Simulation summary

| Formula | Space group | Case | Method | Remark | Result |
|---|---|---|---|---|---|
| Si | Fd-3m | interstitial Pd at the Lomer edge dislocation, Burgers vector 1/2⟨110⟩, line along ⟨110⟩, glide plane (001), core structure: 5/7 ring, one defect per 15.4 Å of line | dielectric-dependent r2SCAN hybrid on r2SCAN geometries | the same calculation in r2SCAN missed its lab check; the crystal between the cell's cores is strongly sheared | defect–dislocation binding energy for q = 0, positive for attraction 0.97 eV |
| 4H-SiC | P63mc | Be on Si's site next to vanadium (V, which isn't a vacancy) on Si's site, 4H polytype, charge -2, spin 1/2, on the hexagonal site of Si and the quasi-cubic site of Si, about Cs symmetry, nucleus: V with 4 C at 1.85 to 2.09 Å, part of the defect and with the most spin | r2SCAN on HSE06 geometries | not checked against measurements | vanadium-51 quadrupolar coupling C_Q -5.04 MHz |
| gas-phase ion-pair formation e⁻ + PdMe2(PMe3) → PdMe(PMe3)⁺ + CH3⁻ + e⁻ | - | - | PBE0-D3(BJ)//ωB97X-D3(BJ) | not checked against measurements | thermochemical reaction threshold ΔE(0 K) 7.78 eV |
| α-quartz SiO2 | P3221 | Mg on Si's site next to interstitial K, charge 0, spin 1/2, about C1 symmetry, nucleus: O with 1 Si at 1.61 Å, 1 Mg at 2.03 Å and 1 K at 2.43 Å, 2.37 Å from the atom with the most spin | HSE06 | HSE06, which gave the structure, may spread the hole too far | net p-electron spin within the atom's projector augmented-wave sphere 0.293 electrons |
| diamond (C) | - | Ba on a lattice site (Ba_C), charge state -2, free-carrier scattering neglected, defect concentration 1 × 10²⁰ cm⁻³ | HSE06 (partly with r2SCAN force constants) + T-matrix and Boltzmann transport | the same calculation in r2SCAN missed its lab check on dopants that give free carriers; from a small supercell, whose images affect the defect strongly | average phonon-defect scattering rate at 4 THz due to force-constant changes only 1.2 ns⁻¹; average phonon-defect scattering rate at 6 THz due to force-constant changes only 7.6 ns⁻¹; average phonon-defect scattering rate at 8 THz due to force-constant changes only 36 ns⁻¹; average phonon-defect scattering rate at 12 THz due to force-constant changes only 370 ns⁻¹; average phonon-defect scattering rate at 16 THz due to force-constant changes only 180 ns⁻¹; average phonon-defect scattering rate at 24 THz due to force-constant changes only 160 ns⁻¹ |
| amorphous oxide of In and Zn in the atomic ratio 5:1 | - | O atom (bonded to 4 In; 1.80 Å from the defect) at an O vacancy holding one H (charge -1; as H on metal; the missing O was bonded to 3 In; nearest metals In at 1.8 Å, In at 2.1 Å, In at 2.4 Å, In at 3.4 Å and In at 3.6 Å) | r2SCAN | such values missed their lab check; a learned potential made the glass; it may ionize in a larger cell; metals trap two of the electrons, and in HSE06 such forms are almost never as stable as charge +1; the sign means little, as η is near 1 | ¹⁷O quadrupole coupling constant (C_Q) -3.30 MHz; electric-field-gradient (EFG) asymmetry η 0.91 |
| gaseous GaMe(NH3) | - | name: ammine(methyl)gallium | binary-encounter-Bethe (BEB) theory on G0W0 levels//ωB97X-D3(BJ) | this method missed its lab check | total electron-impact ionization cross section at the peak 11.0 Å² |
| monoclinic (P21/c) ZrO2 with Ca on 3.12% of the cation sites and W on 3.12% of the cation sites | - | stress-free, one quasi-random Zr30CaWO64 cell | r2SCAN | - | average clamped static dielectric constant 20.7; lowest principal low-frequency permittivity at constant strain, electronic plus ionic 16.8; middle eigenvalue of the static dielectric tensor at fixed strain 21.8; maximum principal value of the clamped static dielectric tensor (constant strain) 23.5 |
| HCl adsorbate on Si-terminated NiSi2(111) bearing 7.8 H atoms nm⁻² | - | surface cell area 1.15 nm² | RPBE//rev-vdW-DF2 | the same calculation in rev-vdW-DF2 missed its lab check on clean surfaces | adsorption energy ΔE_ads (exothermic negative) 0.07 eV; adsorption energy penalty vs. the clean surface (positive = weaker binding) 0.06 eV |
| antipolar orthorhombic (Pbca) ZrO2 co-doped with 6.25 cat.% Ca and 12.5 cat.% Ta | - | relaxed lattice parameters and positions (zero stress), one Zr26Ta4Ca2O64 SQS, no configurational averaging | r2SCAN+rVV10 | - | average QTAIM atomic charge of Ta 3.03 e; average QTAIM atomic charge of Zr 2.69 e; average QTAIM atomic charge of Ca 1.58 e; average QTAIM atomic charge of O -1.33 e |
| diamond-cubic Ge | Fd-3m | vanadium (V, which isn't a vacancy) on Ge's site, at the measured lattice, charge -1, spin 1, about Td symmetry, nucleus: Ge with 4 Ge at 2.45 Å, 8.0 Å from the atom with the most spin, mean of 12 alike | HSE06 | the isotropic part lacks core polarization | ⁷³Ge A-tensor principal component with the smallest absolute value 0.65 MHz; ⁷³Ge hyperfine principal value A_2 (ordered by magnitude) 0.66 MHz; principal component of A(⁷³Ge) with the largest absolute value 0.88 MHz |
| amorphous InGaZnO4 (a-InGaZnO4) | - | O atom (bonded to 1 Ga and 2 Zn; 3.58 Å from the defect) at interstitial H (charge -1; as H on metal; nearest metals Ga at 1.7 Å, Zn at 1.7 Å, Zn at 2.7 Å, Ga at 3.3 Å and Ga at 3.3 Å) | r2SCAN | not checked against measurements; a learned potential made the glass; usually not the lowest form at this charge; includes a lasting rearrangement of the glass; without the cell's charged background, about 0.2 eV higher per unit of positive charge; with the core hole its sign may differ | initial-state O 1s core-level shift (CLS) from the mean O binding energy in the defect-free film -0.22 eV; defect-induced initial-state shift in the O 1s binding energy of the same atom -0.04 eV |